According to r²SCAN+rVV10, Na₃Cd₂USe₆ [C2/m] has a calculated min. direct gap of 1.27 eV and a calculated fundamental gap including spin–orbit effects of 1.14 eV.
At the HSE06 level, Rb2KVI6 [R-3] shows a calculated min. direct gap of 1.99 eV and a calculated fundamental gap including spin–orbit effects of 1.76 eV.
At the HSE06 level, CsPaH₂Br₈ [P-1] shows a calculated min. direct gap of 3.46 eV, a calculated fundamental gap including spin–orbit effects of 3.24 eV and a calculated E_g^dir (with SOC) of 3.24 eV.
At the HSE06 level, Eu₂Mg(BO₃)₂ [C2/m] shows a calculated min. direct gap of 2.66 eV.